First-principles data

compound & symmetry & case & functional & remark & result \\
\hline
Cl adatom on freestanding 1L-WS2 (2H, biaxial strain ε = +4%) & - & - & HSE06 & such values missed their lab check & (0/1−) CTL above the VBM 1.09 eV; (0/1−) CTL below the CBM 0.29 eV; (0/-1) transition level referenced to vacuum -4.79 eV \\
amorphous In-Ga-Zn oxide (In:Ga:Zn = 5:1:3) & - & Zn atom (bonded to 5 O at 2.00 to 2.17 Å), defect-free, quenched sample 6 & LAK on r2SCAN geometries & such values missed their lab check; a learned potential made the glass & electric quadrupole interaction constant C_Q(⁶⁷Zn) -11.5 MHz \\
Si–N bond-breaking reaction between H2F3⁻ and a cluster mimicking silicon nitride (Si(NHSiH3)(OH)2-NHSiH3) under aqueous conditions & - & 3 added explicit waters, c(etchant) = 1 mol/L, along the associative path & PBE0-D3(BJ)/SMD//B3LYP-D4 & this method missed its lab check; ωB97M-V's Si-N barriers are far below those from measured etch rates & maximum Gibbs energy rise from the reactants or any minimum to a later transition state at 25 °C 55.5 kJ mol⁻¹; decadic logarithm of the Eyring–Polanyi rate per bond in s⁻¹ at 25 °C with etchant at 1 mol dm⁻³ 3.1 \\
the aqueous oxidation of the Si-C bond of Si(OH)F2-CH3 (a cluster model of a low-k organosilicate) by H2O2 & - & 3 further explicit waters, etchant at 1 mol/L, multistep oxidation & ωB97M-V/SMD//B3LYP-D4 & this method missed its lab check; probably too high, as this functional overestimates saddles with a long O-O bond & free energy of the second transition state with respect to the isolated reactants, C–O bond making, Si–C bond breaking, O–O bond breaking and H transfer, 25 °C 147.0 kJ mol⁻¹ \\
α-cristobalite SiO2(101) with a single-silanol density of 4.9 nm⁻² & - & band of the B-O stretch of O bonded to B and Si (mixed with the B-O stretch of O bonded to B and Hf; one mode per cell) at the reacting site after the step B-O-H* + HfCl4 → B-O-HfCl3* + HCl (earlier: BCl3 binds at O-H and loses Cl as HCl, then H2O replaces the grafted group's Cl with OH, releasing HCl (twice)), cell area 1.6 nm² & PBEsol & the product may have lower forms & ⟨d⟩ of the stretching bonds 1.351 angstrom \\
surface-fluorinated α-Al2O3(0001), 10.2 F nm⁻² & - & ligand transfer F* + SiBr4 → Br* + SiFBr3, which hands Br to a top Al atom (originally bonded to 2 O and 2 F), 1.37 nm² surface cell & transition-state theory on ωB97M-V//r2SCAN+rVV10 & r2SCAN+rVV10 missed its lab check on barriers; the starting site has a lower form & log10(rate/s⁻¹) per free site, from the gas at 1 Torr and 150 °C -2.3; log10(rate/s⁻¹) per free site, from the gas at 1 Torr and 250 °C -1.9; log10(rate/s⁻¹) per free site, from the gas at 1 Torr and 350 °C -1.5; common logarithm of the elementary-step rate constant in s⁻¹ at 150 °C, referenced to the adsorbed state 5.4; common logarithm of the elementary-step rate constant in s⁻¹ at 250 °C, referenced to the adsorbed state 6.7; common logarithm of the elementary-step rate constant in s⁻¹ at 350 °C, referenced to the adsorbed state 7.5 \\
wurtzite Al0.75Y0.25N(0001) film sandwiched between Zr-terminated ZrN(111) electrodes under short-circuit conditions & - & monodomain layer 8 cation planes thick, lower-fraction cation ordered into zigzag chains, abrupt junctions, B1-phase ZrN strained to be commensurate with the layer, plane index rising toward the interface P points to & r2SCAN+rVV10 & not checked against measurements & Bader charge averaged over the cations in cation plane 1 2.21 e; Bader charge averaged over the cations in cation plane 2 2.27 e; Bader charge averaged over the cations in cation plane 3 2.28 e; Bader charge averaged over the cations in cation plane 4 2.28 e; Bader charge averaged over the cations in cation plane 5 2.28 e; Bader charge averaged over the cations in cation plane 6 2.28 e \\
La on Ti's site in a stack of monoclinic HfO2(010) between TiN(001) electrodes with 7.5 more O per nm² & - & in the electrode's outer plane at interface 1, at a site bonded to 5 N + 1 O, 9.4×10¹³ per cm² & PBEsol & one site in one model; only its sign was checked against measurements & change in electron barrier height, ΔΦ_B,n (positive = higher EWF) -0.02 eV \\
polar orthorhombic (Pca21) ZrO2 with Nb on 6.25% of the cation sites and N on 3.12% of the anion sites & - & stress-free, one quasi-random Zr30Nb2O62N2 cell, uniform polarization reversal with oxygen crossing the cation planes, through Pbcm & HSE06 on r2SCAN+rVV10 geometries & - & calculated energy band gap (at the transition state) 4.58 eV \\
otherwise hydrogen-terminated Si(110) surface & - & band of the Si-H stretch of SiH bonded to Ge and two Si (one mode per cell) beside the reacting site before the step SiHCl3(g) → SiHCl2* + Cl* (at two bonded surface atoms (bare Ge and bare Ge)), cell area 1.3 nm² & PBEsol & not checked against measurements & I_IR per cell (E ⊥ surface) 8.6 km/mol \\
bare Mo(110) & - & band of the symmetric C-H stretch of CH3 bonded to Pt (one mode per cell) at the reacting site after the step Pt(MeCp)Me3 → Pt(MeCp)Me2* + Me*, 1.1 nm² cell & rev-vdW-DF2 & other bonds also changed, which the equation doesn't show; the product may have lower forms & ⟨d⟩ of the stretching bonds 1.103 angstrom \\
HfN & Fm-3m & Ge on Hf's site at the coherent twin boundary through the cations on (111) & RPBE on r2SCAN geometries & not checked against measurements; the reference site may not be converged & E_seg at the site nearest the fault plane, negative for binding -0.090 eV \\
surface reaction Si2H6(a) → 2 SiH3(a) on Si-terminated CoSi2 (111) precovered with 9.9 Cl per square nanometre & - & surface cell area 1.12 nm² & rev-vdW-DF2 & this method missed its lab check on clean surfaces' barriers; the surface itself rearranges; the layer rearranges into a lower form than its reference; an adsorbed state may be short-lived; the layer has a lower arrangement that the search missed; the layer rearranges into a higher form than its reference, and a lower one may exist; may include a further rebuilding of the surface; no saddle, and the path may rise further & E_max(proposed path) − E(separately adsorbed products) 2.71 eV \\
*RuO4 → *RuO3 + *O on CO*-precovered Ru(10-15), 8.9 CO* nm⁻² & - & surface cell area 1.35 nm² & harmonic transition-state theory on r2SCAN+rVV10//rev-vdW-DF2 & the same calculation in rev-vdW-DF2 missed its lab check on clean surfaces' barriers; the layer rearranges into a higher form than its reference, and a lower one may exist; the barrier may be too high, as the path starts above the reactants' lowest state; the search may have missed a lower arrangement of the layer; the saddle is mainly another motion than the bond's breaking; may be too fast, as any rise to the separated fragments isn't counted & log10(k_1/s⁻¹), forward step, T = 200 °C 10.9; log10(k_1/s⁻¹), forward step, T = 300 °C 11.2; log10(k_1/s⁻¹), forward step, T = 400 °C 11.4 \\
reaction AlH3(N(CH3)3)* → AlH2(N(CH3)3)* + H* on Al-terminated Al3Ta(110) precovered with 5.7 I per nm² & - & surface cell area 1.4 nm² & rev-vdW-DF2 & this method missed its lab check on clean surfaces' barriers; the layer rearranges into a higher form than its reference, and a lower one may exist; it binds differently on the clean surface; the clean surface's value is doubtful & TS energy shift, covered minus clean surface, gas-referenced 0.18 eV \\
Cu & Fm-3m & ordered alloy with Zr substituting for 1 of 16 Cu atoms, Cu15Zr, no net charge, symmetry Fmmm, stretched along [110], other stresses zero & RPBE & not checked against measurements; earlier instabilities weren't tested & ideal tensile strength (first maximum of the true stress) 3.02 GPa; nominal tensile strain at the stress maximum 6.2 %; relative change in ideal tensile strength (ITS) compared with the undoped material -31.8 % \\